Calculated properties

the reaction CH3CH* → CH3C* + H* on Si-terminated C49-TiSi2(021) (axes a < c < b) by rev-vdW-DF2 => r(C···H) of the scissile bond in the transition structure 1.63 Å, rigid-slab imaginary frequency at the first-order saddle point, given as a positive number 891 1/cm, net Bader charge on the adsorbate in the activated complex -1.49 e, ZPE(TS) − ZPE(reactant state) -0.14 eV
reaction Ni(iPr-dad)* → Ni(CH3CH(CH3)NCHCHNC(CH3)CH3)* + H* on Ni/Si-terminated NiSi(111), iPr-dad: 1,4-diisopropyl-1,4-diazabutadiene by rev-vdW-DF2 (remark: the barrier may be far too high, as the path may not begin at the reactant's lowest pose) => r(C···H) of the scissile bond in the transition structure 1.56 Å, rigid-slab imaginary frequency at the first-order saddle point, given as a positive number 612 1/cm, net Bader charge on the adsorbate in the activated complex -1.49 e, ZPE(TS) − ZPE(reactant state) -0.19 eV